DFT results

Sr3Pd3Sn (space group Cmcm) by r²SCAN+rVV10 => cell volume per atom 25.9 Å^3/atom
ordered Zr$_{0.8}$Ti$_{0.2}$N (space group I4/m), (001) surface plane by r2SCAN meta-GGA (remark: on (001), next to Zr) => r2SCAN activation energy for dissociation of adsorbed H$_{2}$ 0.55 eV, DFT-r2SCAN reaction barrier for H$_{2}$ dissociation starting from the free molecule and clean surface 0.43 eV, r2SCAN energy of H$_{2}$ fragments coadsorbed on neighboring sites -0.33 eV, r2SCAN saddle-point energy for H$_{2}$ dissociation 0.43 eV
In$_{2}$TeS$_{4}$ (space group Pnna) by DD-r²SCANH with spin-orbit coupling => bandgap difference (lowest direct − fundamental, DD-r2SCANH) 0.00 eV
Mg4Sb2O9 (space group P-3c1) by r2SCAN meta-GGA => self-trapped hole (STH) level above E$_{v}$ 1.95 eV, hole self-trapping energy 0.73 eV, depth of the small hole polaron state localised on oxygen 1.95 eV
ordered Cs$_{0.25}$K$_{0.75}$ (space group P6$_{3}$/mmc), (10$\bar{1}$3) surface plane by r²SCAN+rVV10 => surface energy γ 0.13 J/m^2
calcium magnesium nitride (space group P$\bar{3}$m1) by r2SCAN meta-GGA => formation energy from the elements -0.98 eV per atom
Zr$_{4}$Cu$_{2}$In$_{5}$ (space group C2/m), (100) surface plane by r2SCAN meta-GGA => surface energy γ 0.95 J/m^2
Ca2HfO4 (space group Pbam), (111) surface by band alignment in G0W0 (on r²SCAN's bands) => E$_{vac}$ − E$_{VBM}$ at the G0W0 level 6.61 eV, G0W0 electron affinity of the most stable surface 0.33 eV
Ti$_{3}$Zn$_{2}$O (space group P4$_{1}$32), (211) surface plane by r2SCAN meta-GGA => WF 3.66 eV
Ba$_{2}$CdSe$_{3}$ (space group Pnma) by G0W0 with spin-orbit coupling => calculated electronic band gap 2.99 eV
monoclinic Nb$_{6}$C$_{5}$, (131) surface plane, slab: large by learned potential, on a structure that it relaxed and DFT didn't => MLIP adsorption energy of O (MLIP-relaxed structure, no DFT relaxation) -1.376 eV
Ba$_{2}$Pd$_{9}$Sb$_{3}$ (space group C2/c), (110) surface plane by DFT (PBEsol) => surface energy γ 0.96 J/m^2
Ag$_{16}$In$_{15}$RuTe$_{24}$Se$_{8}$ (space group P1) by r²SCAN+rVV10 => formation energy from the elements -0.32 eV per atom
CaCd4Te5 (space group P3m1), (11-22) surface by r²SCAN+rVV10 (remark: perhaps lowered by a distortion) => surface energy γ 0.40 J/m^2
RbGdHgS$_{3}$ (space group Cmcm) by r²SCAN+rVV10 => highest magnetic moment on any atom 6.96 Bohr magnetons, J$_{s}$ 0.00 T, magnetic energy difference ΔE = E$_{other}$ − E$_{FM}$ (lowest-energy other order) -1 meV per magnetic atom
Mg$_{2}$InSbN$_{4}$ (space group Pmn2$_{1}$), interstitial H by r²SCAN, against HSE06's band edges => defect formation energy of the +1 hydrogen interstitial at the valence band edge with respect to gaseous H$_{2}$ -0.79 eV
Y$_{8}$Zr$_{24}$BN$_{32}$ (space group R3m), without spin polarization by r2SCAN meta-GGA => calculated density 6.80 g cm⁻³, cohesion energy 6.91 eV per atom, density of states at the Fermi level 0.233 per eV per atom
tantalum diphosphide (space group C2/m), (110) surface plane by r2SCAN meta-GGA => surface energy γ 1.70 J/m^2
Mg$_{7}$InV$_{8}$O$_{16}$ (space group P$\bar{1}$) by HSE06 hybrid DFT => highest magnetic moment on any atom 2.20 Bohr magnetons, J$_{s}$ 0.00 T, magnetic energy difference ΔE = E$_{other}$ − E$_{FM}$ (lowest-energy other order) -249 meV per magnetic atom
Co$_{3}$CuAl$_{4}$ (space group P4/mmm) by r2SCAN meta-GGA => formation energy from the elements -0.47 eV per atom
HgNi$_{2}$O$_{4}$ (space group I4$_{1}$/amd) by r²SCAN+U+rVV10 => formation energy from the elements -0.78 eV per atom
Ta$_{3}$Ge (space group P4$_{2}$/n) by DFT (PBEsol) => G 82 GPa, E 219 GPa
Ba$_{2}$W$_{2}$N$_{5}$ (space group P2$_{1}$/c) by r2SCAN meta-GGA => calculated density 6.34 g cm⁻³, energy relative to competing phases 17 meV per atom, cohesion energy 5.79 eV per atom, density of states at the Fermi level 0.22 per eV per atom
Bi$_{7}$AuGe$_{8}$Te$_{20}$ (space group Cm), (001) surface plane by r²SCAN+rVV10 => surface energy γ 0.15 J/m^2